Task: estimate the HISS result for a film, in (110) orientation, of titanium aluminum antimonide (Ti$_4$AlSb) (thickness: approx. 10 Å, indexing: ordered cell, substitution: Ta for outermost Ti).
Answer: WF 3.6 eV

Q: What does DFT (PBEsol) give for the (11$\bar{2}$0) surface of zirconium molybdenum carbide (Zr$_2$Mo$_2$C$_3$) (R3m) (4.7 Å thick)?
A: The WF is 3.5 eV.

Task: estimate the DFT (PBEsol) result for the (010) surface of iridium boride (Ir$_3$B$_2$) (Fdd2) (6.0 Å thick).
Answer: WF 5.3 eV

Task: estimate the MS-B86bl result for CN$_2$Zr$_8$(010) (C2/m) (7.7 Å thick).
Answer: WF 2.9 eV

Task: estimate the hybrid DFT (HSE06) result for intermetallic W$_2$Cr(110) (I4/mmm) (10.8 Å thick).
Answer: WF 4.9 eV

Task: estimate the r²SCAN+SOC result for the (010) surface of calcium iridium boride (CaIr$_2$B$_2$) (Fddd) (9.2 Å thick).
Answer: WF 4.5 eV

Task: estimate the r²SCAN+rVV10 result for the (001) surface of CoCu3Sn6 (P21/c) (13.7 Å film).
Answer: WF 4.4 eV

Q: What does WC give for a film, in (001) orientation, of intermetallic Mg$_3$PdIn (approximately 9 Å thick, indexed in the unit cell of the ordered structure)?
A: The WF is 4.0 eV.

Q: What does PBEsol+SOC give for the (110) surface of strontium lanthanum cobalt hydride (SrLaCoH$_6$) (F$\bar{4}$3m) (5.1 Å thick)?
A: The WF is 2.8 eV.

Q: What does hybrid DFT (HSE06) give for the (001) surface of AuIn3 (Pmmn) (18.1 Å film) (remark: doubtful)?
A: The WF is 3.9 eV.

Q: What does rMS-RPBEl give for intermetallic TiNbRu$_3$Al(010) (Amm2) (6.4 Å thick)?
A: The WF is 4.4 eV.

Q: What does hybrid DFT (HSE06) give for a neutral Sb-on-S antisite (site 3 of 4) in a sheet of Sb6S4Se2Te3 (30-atom cell) (remark: doubtful)?
A: The WF is 5.1 eV.